Cu₈Mn (space group I4/mmm, No. 139)
functional: r2SCAN meta-GGA
remark: not the ground state
ΔE_f: 0.00 eV atom⁻¹